DFT results

r2SCAN meta-GGA predicts that the point defect Cu_Ta in N5Ta4 (I4/m) (chemical-potential range limited by precipitation of the pure elements or by vacancies forming spontaneously, without other compounds as competing phases) (remark: not checked against measurements) has a solution energy (Ta-rich, Cu from bulk Cu) of 3.31 eV and a solution energy (N-rich, Cu from bulk Cu) of 1.35 eV.
PBEsol on r2SCAN geometries gives Cs_i in amorphous Si3N4 (net charge +1, Fermi energy at midgap, cell average over ground-state sites) (remark: not checked against measurements; a learned potential made the glass; the guest binds to a flaw of the glass in some cells; the glass settled further in some cells; this method may prefer other sites) a solution energy (against bulk Cs) of 0.76 eV and a solution energy (against a free Cs atom) of -0.01 eV.
r2SCAN meta-GGA predicts that the point defect C_i in Pt (Fm-3m) (C in its ground-state site, adjacent to 4 Pt, carbon reference state: diamond) (remark: this method missed its lab check on heats of solution; run without spin, though r2SCAN would give the crystal moments) has a solution energy (without zero-point energy) of 1.61 eV.
RPBE on r2SCAN geometries gives the point defect In_Si in Si2Ti (Fddd) (remark: not checked against measurements) a solution energy (against bulk In and bulk Si) of 1.89 eV.
r2SCAN+rVV10 on r2SCAN geometries predicts that an interstitial Ir solute atom in hydrogen-containing amorphous silicon nitride (SiN:H, 20% H) (defect charge 0, energetically preferred site of each cell, arithmetic mean over cells) (remark: not checked against measurements; the glass is a bond-switching model) has a solution energy (against bulk Ir) of 1.59 eV and a solution energy (against a free Ir atom) of -5.98 eV.
rev-vdW-DF2 on r2SCAN+rVV10 geometries predicts that one H2 molecule in vitreous SiO2 (lowest-energy interstitial site of one cell, centre 3.03 Å from the nearest pristine host atom, shortest contact with the host H···O 2.74 Å) (remark: not checked against measurements; a learned potential made the glass) has a solution energy (from the free gas, negative if bound) of -0.13 eV.
r2SCAN meta-GGA gives carbon trapped by the aluminum vacancy in Al2Au (Fm-3m) (C next to 4 Al and 1 Au, host Au displaced off the lattice sites, including the vacancy's formation, C taken from diamond, removed Al referred to the pure element) (remark: not checked against measurements) a solution energy (without zero-point energy) of 3.75 eV.
optB86b-vdW on r2SCAN geometries predicts that the point defect Cu_Zr in NZr (Fm-3m) (chemical-potential range limited by precipitation of the pure elements or by vacancies forming spontaneously, without other compounds as competing phases) (remark: not checked against measurements) has a solution energy (Zr-rich, Cu from bulk Cu) of 3.89 eV and a solution energy (N-rich, Cu from bulk Cu) of 1.07 eV.
r2SCAN+rVV10 on r2SCAN geometries gives an extra Mg atom in amorphous Zr2Al2O7 (charge +2, Fermi level at mid-gap, mean over cells' lowest sites) (remark: not checked against measurements; a learned potential made the glass) a solution energy (against bulk Mg) of -2.98 eV and a solution energy (against a free Mg atom) of -4.79 eV.
optB86b-vdW on r2SCAN geometries gives the point defect Cu_Ta in Si2Ta (P6_222) (remark: not checked against measurements) a solution energy (against bulk Cu and bulk Ta) of 3.06 eV.
rev-vdW-DF2 on r2SCAN+rVV10 geometries predicts that one N2 molecule in vitreous ZrO2 (lowest-energy interstitial site of one cell, centre 2.06 Å from the nearest pristine host atom, shortest contact with the host N···O 2.41 Å) (remark: not checked against measurements; a learned potential made the glass; bonds of the glass change; for the intact gas, which may also react with the glass) has a solution energy (from the free gas, negative if bound) of 1.16 eV.
r2SCAN on r2SCAN+rVV10 geometries gives one H2O molecule in amorphous hydrogenated silicon carbonitride (a-SiCN:H) containing 39 at.% hydrogen (Si36N22C28H54 model) (lowest-energy interstitial site of one cell, centre 2.17 Å from the nearest pristine host atom, shortest contact with the host H···N 1.88 Å) (remark: not checked against measurements; the glass is a bond-switching model; for the intact gas, which may also react with the glass) a solution energy (from the free gas, negative if bound) of -0.55 eV.
r2SCAN meta-GGA gives Al_i in amorphous AlN (net charge +1, Fermi energy at midgap, cell average over ground-state sites) (remark: not checked against measurements; a learned potential made the glass; an electronic state is unsure) a solution energy (against bulk Al) of 0.12 eV and a solution energy (against a free Al atom) of -3.47 eV.
PBEsol on r2SCAN geometries predicts that the point defect Sn_Ti in Al3Ti (I4/mmm) (chemical-potential range limited by precipitation of the pure elements or by vacancies forming spontaneously, without other compounds as competing phases) (remark: not checked against measurements) has a solution energy (Ti-rich, Sn from bulk Sn) of 3.04 eV and a solution energy (Al-rich, Sn from bulk Sn) of 1.43 eV.
r2SCAN meta-GGA predicts that the point defect Mn_Ti in NTi2 (P4_2/mnm) (chemical-potential range limited by precipitation of the pure elements or by vacancies forming spontaneously, without other compounds as competing phases) (remark: not checked against measurements) has a solution energy (Ti-rich, Mn from bulk Mn) of 1.73 eV and a solution energy (N-rich, Mn from bulk Mn) of -0.47 eV.
rev-vdW-DF2 on r2SCAN+rVV10 geometries gives one Ar atom in PSG with a cation fraction P/(P + Si) of 1/9 (model Si32P4O74) (lowest-energy interstitial site of one cell, centre 2.88 Å from the nearest pristine host atom, shortest contact with the host Ar···O 2.95 Å) (remark: not checked against measurements; the glass is a bond-switching model) a solution energy (from the free gas, negative if bound) of 0.00 eV.
DD-PBE0 on r2SCAN geometries gives Ni_i in a-SiCN:H ([H] = 39 at.%) (net charge +3, Fermi energy at midgap, cell average over ground-state sites) (remark: not checked against measurements; the glass is a bond-switching model; charge or spin leaves the guest in some cells; an electronic state is unsure; the glass settled further in some cells; this method may prefer other sites) a solution energy (against a free Ni atom) of 3.18 eV.
r2SCAN meta-GGA predicts that the point defect Si_Cu in Al2Cu (I4/mcm) (chemical-potential range limited by precipitation of the pure elements or by vacancies forming spontaneously, without other compounds as competing phases) (remark: not checked against measurements) has a solution energy (Cu-rich, Si from bulk Si) of 0.95 eV and a solution energy (Al-rich, Si from bulk Si) of 0.47 eV.
optB86b-vdW on r2SCAN geometries gives the point defect Ti_i in NW2 (I4_1/amd) (remark: not checked against measurements; the host's order may not be its lowest; a lower, disordered structure isn't counted; it pushes an atom of W off its site) a solution energy (against bulk Ti) of 5.00 eV.
DD-PBE0 on r2SCAN geometries predicts that an extra Ni atom in amorphous CaMgSi2O6 (charge 0, mean over cells' lowest sites) (remark: not checked against measurements; a learned potential made the glass) has a solution energy (against a free Ni atom) of -0.93 eV.
RPBE on r2SCAN geometries predicts that the point defect Ag_i in CTa2 (P-3m1) (remark: not checked against measurements; a lower, disordered structure isn't counted) has a solution energy (against bulk Ag) of 8.11 eV.
RPBE on r2SCAN geometries gives interstitial Pt in TiAlN2 (I41/amd) (an ordered alloy) (remark: not checked against measurements) a solution energy (against bulk Pt) of 8.73 eV.
rev-vdW-DF2 on r2SCAN+rVV10 geometries gives one triplet O2 molecule in amorphous silicon oxycarbide with 9% C and no H (modelled as Si42C10O64) (at one cell's lowest site, centred 3.08 Å from the nearest atom of the undisturbed glass, closest contact O to O 3.04 Å) (remark: not checked against measurements; the glass is a bond-switching model; the search can miss sites where the gas takes an electron or reacts) a solution energy (from the free gas, negative if bound) of -0.26 eV.
optB86b-vdW on r2SCAN geometries gives the point defect Pt_Mo in MoSi2 (I4/mmm) (chemical-potential range limited by precipitation of the pure elements or by vacancies forming spontaneously, without other compounds as competing phases) (remark: not checked against measurements; may not be converged with the cell's size) a solution energy (Mo-rich, Pt from bulk Pt) of 1.95 eV and a solution energy (Si-rich, Pt from bulk Pt) of 0.57 eV.
r2SCAN+rVV10 predicts that one HF molecule in hydrogenated amorphous silicon, with 10% H (modelled as H12Si108) (at one cell's lowest site, centred 2.64 Å from the nearest atom of the undisturbed glass, closest contact H to Si 2.40 Å) (remark: not checked against measurements; a learned potential made the glass; for the intact gas, which may also react with the glass) has a solution energy (from the free gas, negative if bound) of -0.36 eV and a zero-point correction to the solution energy of 0.04 eV.
r2SCAN+rVV10 on rescaled r2SCAN geometries gives phosphorus trapped by the aluminum vacancy in AlTi (P4/mmm) (8 Ti and 4 Al around the P atom, energy to form the vacancy counted, P2 gas as the P source, removed Al placed in a pure Al reservoir) (remark: not checked against measurements; run without spin, though r2SCAN would give the crystal moments) a solution energy (without zero-point energy) of -1.68 eV and a solution energy (with zero-point energy from r2SCAN) of -1.67 eV.
rev-vdW-DF2 on r2SCAN+rVV10 geometries gives one Ar atom in 7 at.% F-doped silica glass (SiOF) modeled as Si36F8O68 (lowest-energy interstitial site of one cell, centre 3.44 Å from the nearest pristine host atom, shortest contact with the host Ar···O 3.45 Å) (remark: not checked against measurements; the glass is a bond-switching model) a solution energy (from the free gas, negative if bound) of -0.23 eV.
DD-PBE0 on r2SCAN geometries predicts that Mo_i in amorphous HfSiO4 (net charge +3, Fermi energy at midgap, cell average over ground-state sites) (remark: not checked against measurements; a learned potential made the glass) has a solution energy (against a free Mo atom) of -4.20 eV.
PBEsol on r2SCAN geometries predicts that an extra Ba atom in organosilicate glass (SiCOH) with one methyl group to each Si (charge +2, Fermi level at mid-gap, mean over cells' lowest sites) (remark: not checked against measurements; the glass is a bond-switching model) has a solution energy (against bulk Ba) of -0.85 eV and a solution energy (against a free Ba atom) of -2.97 eV.
PBE0-D3(BJ) on r2SCAN+rVV10 geometries gives one H2 molecule in amorphous Si40O70 cell representing SiOₓ at x = 1.75 (lowest-energy interstitial site of one cell, centre 3.14 Å from the nearest pristine host atom, shortest contact with the host H···O 2.94 Å) (remark: not checked against measurements; the glass is a bond-switching model) a solution energy (from the free gas, negative if bound) of -0.16 eV.
r2SCAN on r2SCAN+rVV10 geometries predicts that one H2O molecule in vitreous La2O3 (lowest-energy interstitial site of one cell, centre 2.48 Å from the nearest pristine host atom, shortest contact with the host H···O 1.47 Å) (remark: not checked against measurements; a learned potential made the glass; for the intact gas, which may also react with the glass; a structure isn't fully relaxed) has a solution energy (from the free gas, negative if bound) of -1.02 eV.
r2SCAN meta-GGA predicts that the point defect Ag_Ni in NiSi (Pnma) (remark: not checked against measurements) has a solution energy (against bulk Ag and bulk Ni) of 2.62 eV.